Simulation summary

Mn at the Σ3 (112) symmetric tilt boundary with a [1-10] tilt axis in fcc rhodium (substitutional solute on the Rh site, 1.41 atoms nm⁻²) was studied in r2SCAN (remark: the solute's site lies off the boundary plane), where its minimum Mn–Rh separation equals 2.64 Å, its manganese solute charge by Bader partitioning equals 0.90 e, its expansion normal to the boundary relative to the clean boundary equals 0.00 Å and its Mn solute magnetic moment equals 3.64 μ_B.